DFT results

Task: estimate the ωB97X-D3(BJ) result for gaseous TaH3⁺ (doublet, cation of: tantalum trihydride).
Answer: ω_1 (harmonic, 6 modes in ascending order) 488 1/cm, ω_2 (harmonic, 6 modes in ascending order) 738 1/cm, ω_3 (harmonic, 6 modes in ascending order) 740 1/cm, ω_4 (harmonic, 6 modes in ascending order) 2027 1/cm, ω_5 (harmonic, 6 modes in ascending order) 2027 1/cm and ω_6 (harmonic, 6 modes in ascending order) 2041 1/cm